Simulation summary

ScVSi4 (Amm2) was studied in DFT (r2SCAN), where its rigidity modulus equals 91 GPa and its E equals 217 GPa.
Fe2AlSn (P4/nmm) was studied in DFT (r2SCAN) (remark: the magnetic order is undecided), where its largest local moment equals 2.64 μ_B, its magnetisation μ_0M equals 0.87 T, its modulus of the electron spin polarization P(E_F) equals 10 % and its lowest energy among non-FM spin configurations, referenced to FM equals 0.0 meV per magnetic atom.
The (10-10) surface of Cr2GeC (P63/mmc) (no spin) was studied in DFT (PBEsol), where its surface energy equals 1.85 J/m2.
CaMg3Hg2Bi4 (P2/m) was studied in r2SCAN+rVV10, where its incompressibility equals 41 GPa.
Within DFT (PBEsol), Sr4CoPd3As4 (P63/mmc) is found to have a magnetic moment per atom of 0.17 μB per atom.
ZnAl2GeN4 (Pmn21) was studied in DFT (r2SCAN), where its theoretical density equals 4.73 g/cm3 and its atomization energy per atom equals 4.95 eV per atom.
Within DFT (r2SCAN), a (113)-oriented surface of Nb2WCoB3 (Cmcm) is found to have a surface energy of 3.26 J/m2.
Within r2SCAN+U, Mo3O4 (I41/amd) is found to have a theoretical density of 6.53 g/cm3 and an E_hull (compound itself excluded from the hull) of 211 meV atom⁻¹.